Calculated properties

| formula | symmetry | system | method | remark | barrier to long-range 3D migration [eV] | highest saddle-point energy for solute jumps, relative to the most stable solute–vacancy pair [eV] |
|---|---|---|---|---|---|---|
| RuAl | Pm-3m | Ca migration by the vacancy mechanism, on Ru's site, paired with a vacancy of Ru | RPBE on r2SCAN geometries | not checked against measurements; an upper bound; activation energies built on it missed their lab check | 2.10 | 0.78 |